ZnSnO3 (R32), neutral Zn vacancy, 40-atom cell
functional: DFT-LDA
net μ_spin per cell: 2 μB
largest atomic spin magnetic moment: 0.282 μB

Ba2H3NO6 (P-62m), K substituting for Ba, 1 in 4
functional: DFT-LDA
net μ_spin per cell: 1 μB
largest atomic spin magnetic moment: 0.055 μB

ordered W0.25Mo0.75Se2 (P-6m2, #187), neutral F(i) defect, 36-atom supercell
functional: PBE+D3(BJ)
remark: doubtful: the moment doesn't fit the electron count, so bands are partly filled on this k-mesh
net μ_spin per cell: 0.758 μB
largest atomic spin magnetic moment: 0.220 μB

C, P(C) defect in a sheet, x_P = 3.12%
functional: DFT (PBE)
net μ_spin per cell: 1 μB
largest atomic spin magnetic moment: 0.056 μB

GaAlNP (R3m), Mg substituting for Ga, 14.3% Mg
functional: DFT-LDA
remark: doubtful: the moment doesn't fit the electron count, so bands are partly filled on this k-mesh
net μ_spin per cell: 0.628 μB
largest atomic spin magnetic moment: 0.052 μB

ordered W0.75Mo0.25O3 (P4mm, #99), vanadium dopant on a W site (site 3 of 3), 1 of 6 replaced
functional: DFT (PBE)
remark: doubtful
net μ_spin per cell: 0.000 μB
largest atomic spin magnetic moment: 0.000 μB

AlMgO4Sc (R3m, #160), Ge(Al) defect, 1 in every 4, with +0.5% equibiaxial strain parallel to (0001) in the ordered crystal's frame
functional: DFT (PBEsol)
remark: doubtful
net μ_spin per cell: 0.122 μB
largest atomic spin magnetic moment: 0.087 μB

YSc2InN4 (R3m), neutral Sc vacancy (site 1 of 2), 32-atom cell
functional: BLYP
remark: doubtful: the moment doesn't fit the electron count, so bands are partly filled on this k-mesh
net μ_spin per cell: 1.431 μB
largest atomic spin magnetic moment: 0.186 μB